Computed values

Formula & Space group & Theory & Remark & Result \\
\hline
Ba2LaHfO6 & C2/m & r2SCAN & has imaginary modes; may be too low, without LO-TO splitting & maximum phonon frequency 696 cm-1 \\
LaCo$_{2}$B$_{2}$ & I4/mmm, tetragonal & r2SCAN & - & maximum phonon frequency 641 cm-1; phonon band centre 336 cm-1; equivalent Debye temperature for the first phonon frequency moment 644 K; largest phonon band gap 110 cm-1; zero-point energy (ZPE) 62.4 meV/atom; constant-volume specific heat (Cv, 298 K) 0.350 kJ/(kg K) \\
ErSF & P4/nmm, tetragonal & r2SCAN & - & maximum phonon frequency 437 cm-1; highest Γ-point LO phonon wavenumber 433 cm-1; phonon band centre 224 cm-1; equivalent Debye temperature for the first phonon frequency moment 429 K; largest phonon band gap 7 cm-1; zero-point energy (ZPE) 41.6 meV/atom \\
magnesium triflate & R$\bar{3}$, rhombohedral & r2SCAN+rVV10 & - & maximum phonon frequency 1330 cm-1; highest Γ-point LO phonon wavenumber 1330 cm-1; phonon band centre 532 cm-1; equivalent Debye temperature for the first phonon frequency moment 1020 K; largest phonon band gap 261 cm-1; zero-point energy (ZPE) 98.8 meV/atom \\
orthorhombic yttrium orthoferrite & - & r2SCAN+U & - & maximum phonon frequency 651 cm-1; phonon band centre 335 cm-1; equivalent Debye temperature for the first phonon frequency moment 643 K; largest phonon band gap 40 cm-1; zero-point energy (ZPE) 62.4 meV/atom; constant-volume specific heat (Cv, 298 K) 0.512 kJ/(kg K) \\
Al$_{2}$TeS$_{4}$ & I4/m, tetragonal & r2SCAN & - & maximum phonon frequency 531 cm-1; phonon band centre 247 cm-1; equivalent Debye temperature for the first phonon frequency moment 474 K; largest phonon band gap 34 cm-1; zero-point energy (ZPE) 46.0 meV/atom; constant-volume specific heat (Cv, 298 K) 0.489 kJ/(kg K) \\
NaCuO & I4/mmm & r2SCAN & - & maximum phonon frequency 657 cm-1; highest Γ-point LO phonon wavenumber 645 cm-1; phonon band centre 270 cm-1; equivalent Debye temperature for the first phonon frequency moment 517 K; largest phonon band gap 148 cm-1; zero-point energy (ZPE) 50.1 meV/atom \\
Ti(TeO3)2 & P21/c & r2SCAN & - & maximum phonon frequency 886 cm-1; highest Γ-point LO phonon wavenumber 881 cm-1; phonon band centre 352 cm-1; equivalent Debye temperature for the first phonon frequency moment 675 K; largest phonon band gap 69 cm-1; zero-point energy (ZPE) 65.5 meV/atom \\
Ca$_{3}$Ag$_{2}$Al$_{7}$ & R$\bar{3}$m, rhombohedral & r2SCAN & - & maximum phonon frequency 365 cm-1; phonon band centre 189 cm-1; equivalent Debye temperature for the first phonon frequency moment 363 K; largest phonon band gap 0 cm-1; zero-point energy (ZPE) 35.2 meV/atom; constant-volume specific heat (Cv, 298 K) 0.528 kJ/(kg K) \\
LiAuI4 & P21/c & r2SCAN+rVV10 & - & maximum phonon frequency 248 cm-1; highest Γ-point LO phonon wavenumber 248 cm-1; phonon band centre 104 cm-1; equivalent Debye temperature for the first phonon frequency moment 200 K; largest phonon band gap 24 cm-1; zero-point energy (ZPE) 19.4 meV/atom \\
CH$_{5}$FO$_{4}$PSc & P2$_{1}$2$_{1}$2$_{1}$, orthorhombic & r2SCAN+rVV10 & - & maximum phonon frequency 3665 cm-1; highest Γ-point LO phonon wavenumber 3665 cm-1; phonon band centre 913 cm-1; equivalent Debye temperature for the first phonon frequency moment 1752 K; largest phonon band gap 1376 cm-1; zero-point energy (ZPE) 169.8 meV/atom \\
Ca$_{3}$EuBr$_{8}$ & R$\bar{3}$m, rhombohedral & r2SCAN+rVV10 & - & maximum phonon frequency 247 cm-1; phonon band centre 116 cm-1; equivalent Debye temperature for the first phonon frequency moment 223 K; largest phonon band gap 0 cm-1; zero-point energy (ZPE) 21.6 meV/atom; constant-volume specific heat (Cv, 298 K) 0.318 kJ/(kg K) \\
delafossite AgCrO2 & R-3m & r2SCAN+U & - & maximum phonon frequency 679 cm-1; highest Γ-point LO phonon wavenumber 679 cm-1; phonon band centre 356 cm-1; equivalent Debye temperature for the first phonon frequency moment 683 K; largest phonon band gap 0 cm-1; zero-point energy (ZPE) 66.2 meV/atom \\
V$_{5}$Te$_{4}$ & C2/m, monoclinic & r2SCAN & may be too low, without LO-TO splitting & maximum phonon frequency 284 cm-1 \\
double perovskite Ba$_{2}$CdReO$_{6}$ & - & r2SCAN & has imaginary modes; may be too low, without LO-TO splitting & maximum phonon frequency 818 cm-1 \\
InAlS$_{3}$ & Cmc2$_{1}$, orthorhombic & r2SCAN+rVV10 & - & maximum phonon frequency 426 cm-1; highest Γ-point LO phonon wavenumber 426 cm-1; phonon band centre 230 cm-1; equivalent Debye temperature for the first phonon frequency moment 441 K; largest phonon band gap 0 cm-1; zero-point energy (ZPE) 42.8 meV/atom \\